Simulation summary

We ran GGA-PBEsol on SrPd5 in F-43m, no. 216 and found that its calculated energy gap is 0.00 eV. We ran DFT-LDA on K2WCl4I2 in I4/mmm, no. 139 and found that its lowest zone-center optical phonon frequency (negative if imaginary) is -47.71 cm^-1. When BaCu2O2 in I41/amd, no. 141 is calculated with HSE06 hybrid DFT, the calculated energy gap is 2.68 eV. We ran DFT-LDA on UB2C in R-3m, no. 166 and found that its magnetization M is 0.29 Bohr magnetons per atom. When gold(III) chloride in P21/c, no. 14 ([100] axis strained by -1.5%, remaining dimensions unchanged) is calculated with rev-vdW-DF2, the strain energy is 0.449 meV/atom and the uniaxial stress (+ tensile, − compressive) is -0.330 GPa. We ran optB88-vdW on Mo2CrNbN4 in P-3m1, no. 164 and found that its volume is 9.9 Å³/atom. When C52H62Si2 in P-1, no. 2 (at 1.5 gigapascals) is calculated with HSE06+D3(BJ), the calculated energy gap is 0.82 eV. When SrO (Fm-3m) is measured, the band gap is 5.8 eV. We ran HSE06 hybrid DFT on SrO in P63/mmc and found that its calculated energy gap is 4.00 eV.